{"compound": "Ca6PuO8", "space_group": "Fm-3m", "method": "r2SCAN+U", "EFG tensor eigenvalue V_zz for Ca [×10²¹ V/m²]": 1.20, "Ca quadrupolar asymmetry parameter η_Q": 0.65, "Ca quadrupolar coupling constant C_Q (absolute value) [MHz]": 1.19, "frequency of the uppermost Ca NQR line [MHz]": 0.243, "EFG tensor eigenvalue V_zz for Pu [×10²¹ V/m²]": 0.00}
{"compound": "RbLiHgF4", "space_group": "P21/m", "method": "r2SCAN shifted to the HSE06 gap", "static refractive index n(0)": 1.55, "clamped-ion dielectric permittivity ε(∞)": 2.40, "refractive index at 589 nm": 1.57, "Δn (long-wavelength limit)": 0.025, "birefringence Δn at 589 nm": 0.026, "ν_d": 47}
{"compound": "Cs2RbPdO2", "space_group": "Pnnm", "method": "r2SCAN+rVV10", "distance between the nearest palladium and oxygen atoms [Å]": 1.95, "distance between the nearest cesium and oxygen atoms [Å]": 2.87, "distance between the nearest rubidium and oxygen atoms [Å]": 2.97}
{"compound": "PdZn2Al6", "space_group": "Immm", "method": "DFT-r2SCAN", "mean imaginary part of the interband dielectric function from 800 to 2500 nm": 22}
{"compound": "Ni2RhAl3", "space_group": "P4/mmm", "method": "DFT-r2SCAN", "hyperbolic spectral bandwidth Δ(ħω) [eV]": 0.00, "mean imaginary part of the interband dielectric function from 800 to 2500 nm": 25}
{"compound": "Mn2Ni3Ga", "space_group": "P-3m1", "method": "DFT-r2SCAN", "average partial charge on manganese by Bader partitioning [e]": 0.63, "average partial charge on nickel by Bader partitioning [e]": -0.48, "average partial charge on gallium by Bader partitioning [e]": 0.20}
{"compound": "cubic K2MnF6", "method": "r2SCAN+U", "energy offset ΔE to the next same-spin valence band [eV]": 0.00}
{"compound": "CaAg6Zn6", "space_group": "Immm", "method": "DFT-r2SCAN", "DOS at the Fermi level [per eV per atom]": 0.30}